With r²SCAN, we obtain for ScMgAgIn [F-43m] a bulk elastic modulus of 72 GPa. With r2SCAN+U, we obtain for Al9 Fe2 O24 Si4 [C2/m] a bulk elastic modulus of 197 GPa.